Calculated properties

| Crystal | Symmetry | Case | Method | Result |
|---|---|---|---|---|
| ZrPd | P4/nmm | constrained to the TaPd lattice | DFT (PBEsol) | density of electronic states g(E) within roughly 0.2 eV on either side of the Fermi level 0.778 states/eV per atom |
| Zn4Al3GaAs4O4 | P1 | - | MACE-MPA-0 (machine-learned potential) | bulk modulus B_0 84 GPa |